trigonal C6 Si5 Sn1(10-10) (space group P31m), 14.3 Å thick film | SevenNet-l3i5 (machine-learned potential) | surface energy per unit area 2.4 J/m2
orthorhombic ordered WGe0.5Si1.5(010) (space group Amm2), 9.2 Å thick film | PBEsol | work function φ 4.5 eV